We ran r2SCAN+rVV10 on orthorhombic SrGeCl4 (Pmn21, orthorhombic) and found that its volume is 24 Å³/atom.

When tetragonal zinc silicon arsenide (P-42c, tetragonal) is calculated with r2SCAN+rVV10, the volume is 21 Å³/atom.

We ran GGA-PBEsol on tetragonal Lu5YNiCu3 (P4mm, tetragonal) and found that its volume is 20 Å³/atom.

We ran r2SCAN meta-GGA on HfZrO4 (Pm) and found that its volume is 11 Å³/atom.

We ran r2SCAN+rVV10 on tetragonal SrYSb (I4/mmm, tetragonal) and found that its volume is 33 Å³/atom.

We ran r2SCAN+rVV10 on tetragonal RbCaAs (P4/nmm, tetragonal) and found that its volume is 34 Å³/atom.

We ran r2SCAN meta-GGA on trigonal Lu2WO3F6 (P3c1, trigonal) and found that its volume is 17 Å³/atom.

We ran r2SCAN+rVV10 on tetragonal SrPd2As2 (I4/mmm, tetragonal) and found that its volume is 20 Å³/atom.

We ran r2SCAN meta-GGA on hexagonal Mg2RhP (P63/mmc, hexagonal) and found that its volume is 16 Å³/atom.

When orthorhombic Na5PS4Cl2 (Amm2, orthorhombic) is calculated with r2SCAN+rVV10, the volume is 23 Å³/atom.

When trigonal bismuth telluroiodide (P-3m1, trigonal) is calculated with rev-vdW-DF2, the volume is 38 Å³/atom.

We ran r2SCAN meta-GGA on orthorhombic aluminum vanadate (Imma, orthorhombic) and found that its volume is 10 Å³/atom.

When hexagonal SrPd3Zn2 (P6/mmm, hexagonal) is calculated with r2SCAN meta-GGA, the volume is 19 Å³/atom.

When orthorhombic CsTh2S6 (Immm, orthorhombic) is calculated with r2SCAN+rVV10, the volume is 27 Å³/atom.

We ran r2SCAN meta-GGA on GaSiS (R-3m) and found that its volume is 22 Å³/atom.

When monoclinic Sr2(BH4)I3 (Pm, monoclinic) is calculated with DFT-LDA, the volume is 24 Å³/atom.